Computed values

1. Ta2WB6 in R-3m: MS2 formation energy -0.41 eV atom⁻¹